Computed values

- MoNb₃Ti₄N₄ [I4mm, no. 107]: BEEF-vdW (remark: doubtful: the cell and its end members may not have kept one structure) enthalpy of mixing ΔH_mix from the P4/nmm end members TiMoN and TiNbN 57.16 meV atom⁻¹